| crystal | symmetry | case | method | remark | result |
|---|---|---|---|---|---|
| YAgSe2 | C2 | - | PET-OMAD-S (machine-learned potential) | without LO-TO splitting | ω_max(Γ) 192 1/cm |
| MgGa2Se2Te2 | C2, no. 5 | biaxial ε_∥ = +1%, (100) plane | DFT (r2SCAN) | - | lowest ω_opt(Γ) (< 0 if imaginary) 62.60 1/cm; one-third of the trace of the high-frequency dielectric tensor 6.723; mean long-wavelength refractive index 2.593 |
| HgPbSe2 | Pmc21 | - | hybrid DFT (HSE06) | - | calculated E_g^dir 1.759 eV |
| NbIr3 | Pm-3m, no. 221 | biaxial ε_∥ = +0.75%, (001) plane | SevenNet-l3i5 (machine-learned potential) | - | strain energy per atom 1.914 meV per atom; direction-averaged in-plane stress σ_ip (positive for tension) 2.647 GPa |